Calculated properties

Al(CH$_{3}$)$_{2}$Cl* dissociation into Al(CH$_{3}$)$_{2}$* and Cl* on Al-terminated RuAl(100) with 13.0 preadsorbed F atoms per nm², supercell area of 1.07 nm² by RPBE//rev-vdW-DF2 (remark: the surface itself rearranges; the layer rearranges into a higher form than its reference, and a lower one may exist; an adsorbed state may be short-lived) → activation barrier from the adsorbed reactant 0.45 eV
α-In$_{2}$Se$_{3}$-type monolayer of GaInSeTe$_{2}$ with Te-Ga-Se-In-Te stacking from the bottom, polar structure (tetrahedral metal below), homogeneous polarization reversal with the lattice held fixed by DFT-LDA (remark: not checked against measurements; the gap closes away from the polar form, so it's sensitive to the k-mesh) → switching barrier (from the polar form) 450.84 meV per 5-atom cell, switching barrier (back from the reversed form) 1.24 meV per 5-atom cell
amorphous In-Ga-Zn oxide (In:Ga:Zn = 1:4:1), O atom (of a hydroxyl; neighbours In at 2.16 Å (which has 6 O), In at 2.45 Å (6 O); H at 0.970 Å; 0.97 Å from the defect) at interstitial H (charge +1; as a hydroxyl; nearest metals In at 2.5 Å, In at 2.7 Å, Ga at 3.0 Å, In at 3.2 Å and In at 3.3 Å), 1 eV broadening, energy scale calibrated to ZnO's measured peak by LAK with a full core hole on r2SCAN geometries (remark: not checked against measurements; a learned potential made the glass) → peak cross-section of the O K-edge absorption (1st of 2 peaks) 1.43 Mb, peak cross-section of the O K-edge absorption (2nd of 2 peaks) 0.76 Mb
SrO (Fm-3m), cleavage on the (110) plane, with a stepped cut in a cell of 5.16 × 7.30 Å by r2SCAN+rVV10 on r2SCAN geometries (remark: not checked against measurements) → relaxed work of separation (both faces together, for the lowest structure found in r2SCAN) 2.27 J/m²
monoclinic ZrO$_{2}$, pair made of zirconium-site aluminum and zirconium-site lanthanum, charge -1, spin 1/2, about C1 symmetry, nucleus: O with 1 Al at 1.88 Å, 1 O at 2.12 Å, 1 Zr at 2.15 Å and 1 La at 2.50 Å, with the most spin by HSE06 hybrid DFT (remark: this charge is never the stable one) → net p spin on the atom (in its PAW sphere) 0.427 electrons
amorphous gallium zinc oxide (5:1 Ga:Zn) with one O replaced by F, on a threefold O site with Ga (1.81, 1.92 Å) and Zn (2.02 Å) neighbors in the defect-free host, Fermi energy at the conduction band edge, with respect to ½F$_{2}$ and ½O$_{2}$ by DD-PBE0 (remark: a learned potential made the glass; not checked against measurements; one site in one model) → formation energy (charge +1) 0.12 eV
TaC (Fm-3m), Y migration by the vacancy mechanism, on Ta's site, paired with a vacancy of Ta by PBEsol on r2SCAN geometries (remark: not checked against measurements; activation energies built on it missed their lab check) → migration barrier (in all three dimensions) 5.63 eV, top of the highest hop in which the guest moves (above the lowest guest-vacancy pair) 4.92 eV
interstitial-type O defect near the boundary of non-crystalline Al$_{2}$O$_{3}$ on non-crystalline InGaZn$_{4}$O$_{7}$, 0.1 Å into the amorphous Al$_{2}$O$_{3}$ from interface 1, bonded to 2 O in charge +2 and to 2 Al + 3 Zn in charge -2, E$_{F}$ at the VBM of amorphous InGaZn$_{4}$O$_{7}$, vs. O$_{2}$ molecules by r2SCAN meta-GGA (remark: one site in one model; the defect moves or rebonds away from this site; not converged with the cell's size; not checked against measurements) → formation energy (charge -1) 1.30 eV
H$_{2}$O* on C$_{2}$H$_{5}$-precovered Ru(0001), 5.9 C$_{2}$H$_{5}$ nm⁻², supercell area of 1.02 nm² by rev-vdW-DF2 → longest O-H bond length within the adsorbate 0.98 Å
Cl diffusion along the Σ17 (410)[001] symmetric tilt grain boundary in fcc Cu by DFT (PBEsol) (remark: the same calculation in r2SCAN missed its lab check) → segregation energy from its most stable site in bulk Cu (negative if bound) -1.35 eV
amorphous indium zinc oxide with an atomic In:Zn ratio of 1:5, Zn atom (bonded to 4 O; to 5 O without the defect; 2.56 Å from the defect) at an O vacancy holding one H (charge +1; as H on metal; the missing O was bonded to 4 Zn; nearest metals Zn at 1.9 Å, Zn at 1.9 Å, Zn at 2.1 Å, Zn at 2.6 Å and Zn at 3.2 Å) by r2SCAN meta-GGA (remark: such values missed their lab check; a learned potential made the glass) → quadrupole coupling C_Q of ⁶⁷Zn 39.4 MHz, field-gradient asymmetry η 0.16
CH$_{3}$CH$_{2}$I* dissociation to C$_{2}$H$_{5}$* + I* on Cl/Rh(111) with 6.0 Cl atoms/nm², supercell area of 1.01 nm² by rev-vdW-DF2 (remark: not checked against measurements) → reaction energy (each species adsorbed separately) -0.74 eV
amorphous indium gallium zinc oxide with an atomic ratio of In:Ga:Zn = 4:2:3, In atom (bonded to 6 O; 3.79 Å from the defect) at an O vacancy holding one H (charge -1; as H on metal; the missing O was bonded to 1 In, 1 Ga and 2 Zn; nearest metals Zn at 1.6 Å, Ga at 1.7 Å, Zn at 2.0 Å, In at 2.6 Å and Zn at 3.2 Å) by r2SCAN meta-GGA (remark: such values missed their lab check, which had only other elements; a learned potential made the glass; it may ionize in a larger cell; metals trap two of the electrons, and in HSE06 such forms are almost never as stable as charge +1) → quadrupole coupling C_Q of ¹¹⁵In -190 MHz, field-gradient asymmetry η 0.89
(101) surface of α-cristobalite SiO$_{2}$ with 4.9 Q³ silanols/nm², band of the bend of CH bonded to two C and Mg (mixed with the C-C stretch of CH bonded to two C and Mg; the highest in wavenumber of 4 such; 2 modes per cell) at the reacting site after the step O-SiMe3* + MgCp2 → O-Mg(C5H5)* + Si(C5H5)Me3 (earlier: SiMe3(NMe2) binds at O-H and loses NMe2 as HNMe2), 1.6 nm² surface cell by DFT (PBEsol) (remark: not checked against measurements; the product may have lower forms) → infrared intensity (per cell, field normal to the surface) 0.6 km/mol
clean InAs(001)-β2(2×4), reaction Zn(CH3)2(g) → ZnCH3* + CH3* (dissociative adsorption; ZnCH3 goes to the As atom and CH3 to the In atom) at a threefold atom at the trench's edge and the dimer atom that it bears (bare In and bare As), 2.96 nm² cell by r2SCAN+rVV10 (remark: this method missed its lab check on barriers) → activation barrier (from the adsorbed state) 0.41 eV, transition-state energy (relative to the separated reactants) -0.44 eV, reverse barrier 0.55 eV, overall barrier (largest rise from any state to a later one) 0.41 eV
amorphous indium gallium zinc oxide with an atomic ratio of In:Ga:Zn = 1:2:1, Zn atom (neighbours O at 1.91, 1.94, 2.05 and 2.32 Å; nearest metal Ga at 3.00 Å; 2.55 Å from the defect) at an O vacancy (charge +2; the missing O was bonded to 1 In, 1 Ga and 1 Zn; nearest metals Zn at 2.5 Å, In at 2.8 Å, Ga at 2.9 Å, Ga at 3.2 Å and Zn at 3.3 Å) by LAK ΔSCF on r2SCAN geometries (remark: not checked against measurements; a learned potential made the glass; without the cell's charged background, about 0.2 eV higher per unit of positive charge) → core-level Zn 2p binding-energy shift (relative to its element's mean in the defect-free film) 0.57 eV
4H-SiC, pair made of silicon-site beryllium and carbon-site chlorine, 4H polytype, charge 0, spin 1/2, on the hexagonal site of C and the quasi-cubic site of Si, about C1 symmetry, nucleus: Cl with 3 Si at 2.21 to 2.50 Å and 1 Be at 2.23 Å, part of the defect, 2.5 Å from the atom with the most spin by r2SCAN on HSE06 geometries (remark: the sign means little, as η is near 1) → quadrupole coupling eQVzz/h of ³⁵Cl 16.9 MHz
HfC (Fm$\bar{3}$m), hafnium-site cobalt by optB86b-vdW on r2SCAN geometries (remark: not checked against measurements) → solution energy (against bulk Co and bulk Hf) 5.46 eV
EtSH adsorbed on AlN(0001), with three F for every four top Al atoms, molecular adsorption, coverage 1.00 nm⁻² by RPBE-D3//r2SCAN+rVV10 (remark: not checked against measurements; the slab has an unscreened polarization field; a bond of the surface opens) → adsorption energy (negative if bound) -1.91 eV
As vacancy in the interfacial region of pseudomorphic In$_{0.5}$Ga$_{0.5}$As on InP(001), at a depth of 6.6 Å in the In$_{0.5}$Ga$_{0.5}$As from interface 1, with 2 Ga + 2 In as nearest neighbors by HSE06 hybrid DFT (remark: one site in one model; this method missed its lab check) → effective correlation energy U (charge +2) -0.58 eV, effective correlation energy U (charge +1) 1.33 eV
Mo$_{3}$Si (Pm$\bar{3}$n), suspended (100)-oriented film, 1.41 nm in thickness,, 11 atomic planes, Mo/Si termination top and bottom by PBEsol on rescaled r2SCAN geometries → density of states at the Fermi level 0.672 states/(eV atom)
monoclinic HfO2 (P21/c), interstitial Cu, charge +1 by DFT (PBEsol) → distance from Cu to O (the 4th nearest O) 2.42 Å, stretching force constant between Cu and O (the 4th nearest O) 0.4 eV/Å², distance from Cu to O (the 5th nearest O) 2.50 Å, stretching force constant between Cu and O (the 5th nearest O) -0.4 eV/Å², distance from Cu to Hf (the nearest Hf) 2.57 Å, stretching force constant between Cu and Hf (the nearest Hf) 5.4 eV/Å²
AlMe2(OiPr) adsorbed on bare GaN(10-10), molecular adsorption, coverage 1.01 nm⁻² by rev-vdW-DF2//r2SCAN+rVV10 (remark: not checked against measurements; counts from the monomer, though the vapour can be largely dimers; at best metastable, as a reacted form is lower in r2SCAN+rVV10) → adsorption energy (negative if bound) -3.10 eV
reaction of MoO$_{2}$(CH$_{3}$O)Br with CH$_{3}$OH to form MoO$_{2}$(CH$_{3}$O)$_{2}$ and HBr in the gas phase by CCSD(T)//ωB97X-D3(BJ) (remark: the same calculation in ωB97M-V missed its lab check on transition metals' reaction enthalpies) → reaction enthalpy at 298 K 25.3 kJ/mol